DFT results

compound & space group & functional & result \\
\hline
K4GdNp3O12 & C2/m & r2SCAN+U & Gd local moment 6.84 μB \\
CeBr₂Cl & P2₁/m, monoclinic & r2SCAN+U & electric field gradient V_zz at Cl -4.98 ×10²¹ V/m²; (V_xx − V_yy)/V_zz at the Cl site 0.41; magnitude of the Cl quadrupole coupling constant 9.84 MHz; position of the highest-frequency peak in the chlorine NQR spectrum 5.06 MHz \\
BaSn2O3 & Pnna & HSE06 & calculated min. direct gap 1.86 eV; calculated E_g (with SOC) 1.47 eV; calculated smallest direct gap including spin–orbit coupling (SOC) 1.86 eV \\
CsCaCuF₆ & Imma, orthorhombic & r²SCAN & first-neighbor distance r(Cu–F) 1.88 Å; first-neighbor distance r(Ca–F) 2.20 Å; first-neighbor distance r(Cs–F) 3.01 Å \\